Within harmonic transition-state theory on r²SCAN+rVV10//rev-vdW-DF2, the reaction Mo(PhEt)2* + O* → Mo(cyclo[C(CHCH3)CHCHCHCHCH])(PhEt)* + OH* on Mo(321) (PhEt: ethylbenzene) (remark: the same calculation in rev-vdW-DF2 missed its lab check on barriers; close to its periodic image, so may depend on the cell's size; the barrier may be too low, as DFT didn't follow the whole path) is found to have a log₁₀(k_−1/s⁻¹), reverse step, per site with θ = 1 for each reacting adsorbate, T = 300 °C of 0.6.